r2SCAN+U shifted to the HSE06 gap predicts that FeScF$_{5}$ in P2$_{1}$/c has a direct-transition absorption onset at α = 1 × 10⁴ cm⁻¹ of 4.73 eV, a calculated absorption onset relative to the band gap of 0.39 eV, a direct-transition absorption onset at α = 10 × 10⁴ cm⁻¹ of 7.87 eV, a 589 nm absorption coefficient due to k-conserving transitions of 0.00 per μm and a limiting efficiency of a 0.5-micrometre-thick solar cell based on the direct absorption spectrum of 0.0 %. r2SCAN+rVV10 shifted to the HSE06 gap predicts that Cs$_{6}$PbBr$_{8}$ in R$\bar{3}$ has a direct-transition absorption onset at α = 1 × 10⁴ cm⁻¹ of 4.97 eV, a calculated absorption onset relative to the band gap of 0.02 eV, a direct-transition absorption onset at α = 10 × 10⁴ cm⁻¹ of 4.99 eV, a 589 nm absorption coefficient due to k-conserving transitions of 0.00 per μm and a limiting efficiency of a 0.5-micrometre-thick solar cell based on the direct absorption spectrum of 0.0 %. r2SCAN shifted to the HSE06 gap predicts that LiCdF$_{3}$ in P6$_{3}$22 has a direct-transition absorption onset at α = 1 × 10⁴ cm⁻¹ of 6.81 eV, a calculated absorption onset relative to the band gap of 0.83 eV, a direct-transition absorption onset at α = 10 × 10⁴ cm⁻¹ of 7.24 eV, a 589 nm absorption coefficient due to k-conserving transitions of 0.00 per μm and a limiting efficiency of a 0.5-micrometre-thick solar cell based on the direct absorption spectrum of 0.0 %. r2SCAN shifted to the HSE06 gap predicts that Cu$_{17}$Mg$_{7}$O$_{24}$ in Pmm2 has a direct-transition absorption onset at α = 1 × 10⁴ cm⁻¹ of 3.36 eV, a calculated absorption onset relative to the band gap of 0.58 eV, a direct-transition absorption onset at α = 10 × 10⁴ cm⁻¹ of 3.63 eV, a 589 nm absorption coefficient due to k-conserving transitions of 0.00 per μm and a limiting efficiency of a 0.5-micrometre-thick solar cell based on the direct absorption spectrum of 2.6 %.